Simulation summary

CoAuAgIn2 (P3m1, no. 156) was studied in PBEsol, where its net magnetic moment μ equals 0.21 Bohr magnetons per atom. Within mBEEF, WCo5 (P-62m, no. 189) (at the lattice parameters of CuCo5) is found to have an electronic density of states near the Fermi level (within about 0.2 eV) of 0.970 states/eV per atom, a spin polarization around the Fermi energy of -30.67 % and a maximum site-projected spin moment of 1.378 μB. Within LDA, AgMn2TlTe4 (I-42m, no. 121) is found to have a net magnetic moment μ of 0.00 Bohr magnetons per atom. Sc2AlN3 (C2/c, no. 15) was studied in TASK, where its computed direct band gap equals 2.440 eV.